First-principles data

Task: estimate the DFT (PBEsol) result for Zn2CuAuSi2 (space group F222).
Answer: lattice constant a 5.101 angstrom, unit cell dimension b 7.873 angstrom, c-axis length 8.972 angstrom, ρ 8.248 g/cc and mean nearest-neighbour (NN) spacing 2.486 angstrom

Q: What does vdW-DF-cx give for TaTiBa2O6 (space group P4/mmm) (-2.25% biaxial strain in the (001) plane, other dimensions held)?
A: The density of electronic states g(E) within roughly 0.2 eV on either side of the Fermi level is 0.195 states/eV per atom, the ΔE vs. the undeformed cell is 20.60 meV atom⁻¹ and the average of the two in-plane principal stresses (tension taken as positive) is -11.83 GPa.

Task: estimate the GFN1-xTB (tight binding) result for Ge2SiC (space group P3m1) (at 0.5 GPa).
Answer: average volume per atom 18 A^3/atom

Task: estimate the DFT (PBEsol) result for B3NPAs (space group Cm) (at 5 GPa).
Answer: lattice constant a 15.79 angstrom, unit cell dimension b 3.050 angstrom, c-axis length 5.302 angstrom, ρ 4.199 g/cc, mean nearest-neighbour (NN) spacing 1.739 angstrom and min. As–1NN distance 1.906 angstrom

Q: What does DFT (LDA) give for Hf8O13 (space group R-3) (+1.6% biaxial strain in the (10-10) plane) (remark: doubtful)?
A: The hole conductivity effective mass (directional harmonic mean) is 0.756 m_0.

Q: What does HSE06@PBE give for NbAgS3 (space group R3c) (+3.6% uniaxial strain along [1-100])?
A: The theoretical bandgap is 1.0 eV.

Q: What does MACE-MPA-0 (machine-learned potential) give for FeMnOS (space group Pm)?
A: The isotropic shear modulus μ (Hill approximation) is 23.88 GPa, the Hill-averaged Young's modulus is 65.22 GPa, the Hill-averaged Poisson ratio is 0.366, the longitudinal sound velocity vl (polycrystalline) is 5.327 km/s, the shear sound speed (polycrystalline) is 2.452 km/s and the elastic Debye temperature θD is 322.4 K.

Task: estimate the DFT (LDA) result for Al3In2CuO8 (space group Cm) (+1.6% biaxial strain in the (001) plane).
Answer: largest local magnetic moment (spin contribution) 0.001 μB

Q: What does MACE-MPA-0+D3(BJ) (machine-learned potential) give for cuprite Cu2O (-1.5% uniaxial strain along [111])?
A: The ΔE vs. the undeformed cell is 0.087 meV atom⁻¹ and the tension-positive uniaxial stress is -0.143 GPa.

Q: What does DFT (PBE) give for ZnCdS2 (space group R3m) (remark: without LO-TO splitting)?
A: The highest Γ-point phonon frequency is 309 cm^-1.

Q: What does PBE+D3 give for In2SeS (space group Cm) (remark: doubtful: it includes the strain energy of another functional's geometry)?
A: The energy difference ΔE with respect to the P21/m ordered configuration is -0.162 meV atom⁻¹.

Task: estimate the CHGNet 0.3.0 (machine-learned potential) result for NbFeO4 (space group Cmmm) (-1% biaxial strain in the (001) plane) (remark: not the ground state).
Answer: ΔE vs. the undeformed cell 1.986 meV atom⁻¹ and average of the two in-plane principal stresses (tension taken as positive) -2.792 GPa

Task: estimate the hybrid DFT (HSE06) result for Cd4YSbO4 (space group P4/mmm).
Answer: theoretical smallest valence-to-conduction band gap at the same k-point 0.583 eV

Task: estimate the PBE0 result for cubic SrTiO3 (space group Pm-3m) (+1.6% biaxial strain in the (001) plane).
Answer: theoretical bandgap 4.0 eV
Measurements on unstrained SrTiO3 (Pm-3m) find a band gap of 3.2 eV (bulk).

Q: What does EAM (force field) give for Al3CuCo (space group P3m1)?
A: The single-crystal elastic constant C44 is 21.21 GPa, the Hill-averaged Poisson ratio is 0.418, the longitudinal sound velocity vl (polycrystalline) is 5.074 km/s, the shear sound speed (polycrystalline) is 1.907 km/s and the elastic Debye temperature θD is 257.0 K.

Task: estimate the DFT (LDA) result for BaSrHfSnO6 (space group F-43m).
Answer: average volume per atom 14 A^3/atom